Computed values

| formula | case | method | shortest Cu-N bond to the ligand that leaves, measured in the reactant before dissociation [Å] | maximum Cu-N distance to the leaving ligand in the reactant [Å] | total Mayer-Wiberg bond order to the leaving ligand | total Bader charge of the departing ligand in the reactant complex [e] | electronic dissociation energy to frozen fragments [kJ mol⁻¹] |
|---|---|---|---|---|---|---|---|
| the gas-phase reaction Cu(guan)2 → Cu(guan) + guan | guan: N,N'-diisopropyl-2-dimethylamidoguanidinato | PBE0-D3(BJ) | 1.990 | 2.007 | 0.64 | -0.52 | 391 |